First-principles data

Formula, Symmetry, Theory, Result, experiment
rock-salt hafnium(III) nitride, Fm-3m, PBE, ρ 13.60 g/cm3; cohesive energy (E_coh) 7.50 eV atom⁻¹; density of states at the Fermi level 0.31 per eV per atom, "density 14 g/cm³, cohesive energy 7.99 eV per atom (NaCl type)"
UIrSi, Pnma, PBE, ρ 14.93 g/cm3; signed distance to the hull of all other phases (positive above) -21 meV/atom; cohesive energy (E_coh) 6.76 eV atom⁻¹; density of states at the Fermi level 1.07 per eV per atom, -